Compound & System & Method & Remark & Initial-state term of ΔEB(Ge 2p) relative to the same atom in the defect-free model [eV] & Core-hole screening contribution to the Ge 2p shift with respect to the same atom in the absence of the defect [eV] \\
\hline
pseudomorphic Si0.5Ge0.5 on Si(001) & Ge atom (bonded to 2 Si at 2.41 to 2.49 Å and 1 Ge at 2.47 Å; 2.0 Å from the defect's centre; 6.2 Å into the Si0.5Ge0.5 from the interface) at a Ge vacancy (charge -1; spin moment 1 μB; 4.9 Å into the Si0.5Ge0.5 from the interface) in a stack & PBEsol ΔSCF on HSE06 geometries & atoms' shifts narrowly missed their lab check; one small model of the interface & -0.52 & -0.20 \\